First-principles data

We ran SCAN on W<sub>2</sub>Be<sub>3</sub>Si (P6<sub>3</sub>/mmc) and found that its ρ is 10.86 g/cm³ and its DOS at E<sub>F</sub> is 0.27 per eV per atom.
When Sr3PbSe4 (I4/mmm) is calculated with r2SCAN+rVV10, the ρ is 5.43 g/cm³, the E<sub>hull</sub> (compound itself excluded from the hull) is 1 meV per atom and the atomisation energy per atom is 4.43 eV/atom.
When ZnAl (R-3m) is calculated with DFT-r2SCAN, the ρ is 5.03 g/cm³, the E<sub>hull</sub> (compound itself excluded from the hull) is 24 meV per atom, the atomisation energy per atom is 2.51 eV/atom and the DOS at E<sub>F</sub> is 0.29 per eV per atom.
When Ba<sub>2</sub>SrCaCl<sub>8</sub> (I4/mmm) is calculated with DFT-r2SCAN, the ρ is 3.18 g/cm³, the E<sub>hull</sub> (compound itself excluded from the hull) is 32 meV per atom and the atomisation energy per atom is 4.35 eV/atom.
We ran r2SCAN+rVV10 on LaSCl (F-43m) and found that its ρ is 4.31 g/cm³, its E<sub>hull</sub> (compound itself excluded from the hull) is 55 meV per atom and its atomisation energy per atom is 5.51 eV/atom. Experiment gives LaSCl (orthorhombic, α-CeSI type, Pbca) a density of 4.16 g/cm³ (X-ray density, X-ray powder diffraction).
We ran r2SCAN+rVV10 on K<sub>2</sub>La<sub>2</sub>Se<sub>3</sub> (R-3m) and found that its ρ is 3.92 g/cm³, its E<sub>hull</sub> (compound itself excluded from the hull) is 25 meV per atom, its atomisation energy per atom is 4.46 eV/atom and its DOS at E<sub>F</sub> is 0.39 per eV per atom.
When UZrC<sub>2</sub> (R-3m) is calculated with DFT-r2SCAN, the ρ is 10.18 g/cm³ and the atomisation energy per atom is 7.20 eV/atom.
We ran DFT-r2SCAN on GaZrF<sub>7</sub> (Cmme) and found that its ρ is 4.54 g/cm³, its E<sub>hull</sub> (compound itself excluded from the hull) is 28 meV per atom and its atomisation energy per atom is 5.14 eV/atom.
We ran DFT-r2SCAN on NaRhSn (Pnma) and found that its ρ is 6.51 g/cm³, its E<sub>hull</sub> (compound itself excluded from the hull) is 57 meV per atom, its atomisation energy per atom is 3.62 eV/atom and its DOS at E<sub>F</sub> is 0.39 per eV per atom.
When Pt<sub>3</sub>Cd<sub>2</sub>P (P4<sub>1</sub>32) is calculated with DFT-r2SCAN, the ρ is 14.16 g/cm³, the E<sub>hull</sub> (compound itself excluded from the hull) is 82 meV per atom, the atomisation energy per atom is 4.16 eV/atom and the DOS at E<sub>F</sub> is 0.35 per eV per atom.
When MoSeS (P-3m1) is calculated with rev-vdW-DF2, the ρ is 5.91 g/cm³ and the E<sub>hull</sub> (compound itself excluded from the hull) is 15 meV per atom.
We ran DFT-r2SCAN on PdCu<sub>5</sub>Sb<sub>3</sub> (Pmmn) and found that its ρ is 8.83 g/cm³, its E<sub>hull</sub> (compound itself excluded from the hull) is 54 meV per atom, its atomisation energy per atom is 3.52 eV/atom and its DOS at E<sub>F</sub> is 0.30 per eV per atom.
When NiHf<sub>2</sub>S<sub>4</sub> (P-1) is calculated with DFT-r2SCAN, the ρ is 6.83 g/cm³, the E<sub>hull</sub> (compound itself excluded from the hull) is 8 meV per atom and the atomisation energy per atom is 5.71 eV/atom.
We ran DFT-r2SCAN on K<sub>2</sub>ZnSnO<sub>3</sub> (P2<sub>1</sub>3) and found that its ρ is 3.51 g/cm³, its E<sub>hull</sub> (compound itself excluded from the hull) is 60 meV per atom and its atomisation energy per atom is 3.66 eV/atom.
When BaAl<sub>4</sub> (Imma) is calculated with DFT-r2SCAN, the ρ is 3.43 g/cm³, the E<sub>hull</sub> (compound itself excluded from the hull) is 216 meV per atom, the atomisation energy per atom is 3.35 eV/atom and the DOS at E<sub>F</sub> is 0.39 per eV per atom. Experiment gives BaAl4 (I4/mmm) a density of 3.54 g/cm³ (X-ray density).
When AlTaN<sub>2</sub> (P6<sub>3</sub>/mmc) is calculated with DFT-r2SCAN, the ρ is 10.35 g/cm³, the E<sub>hull</sub> (compound itself excluded from the hull) is 100 meV per atom, the atomisation energy per atom is 6.66 eV/atom and the DOS at E<sub>F</sub> is 0.01 per eV per atom.